| formula | symmetry | system | theory | result |
|---|---|---|---|---|
| Cd5ZnO6 (cadmium zinc oxide) | P31m, No. 157 | (21-30) surface | DFT (r2SCAN) | surface energy per unit area 0.96 J/m² |
| PtSnO4 (platinum tin oxide) | I4_1md, No. 109 | - | DFT (r2SCAN) | formation energy per atom -1.23 eV/atom |